Calculated properties

clean Ir(111), surface Ir atom (bonded to 2 H and 9 Ir; level with the adsorbate-free surface's top heavy atom) beside reacted trisilylamine (split into H3NSi3 (on Ir) and 6 × H (on Ir)), adsorption density 0.98 nm⁻²; r2SCAN+rVV10 (remark: other products may be lower); smallest bond length d(Ir–H): 1.88 angstrom; d_max(Ir–H): 1.89 angstrom; shortest Ir–Ir bond length: 2.68 angstrom; largest bonded Ir–Ir distance: 2.77 angstrom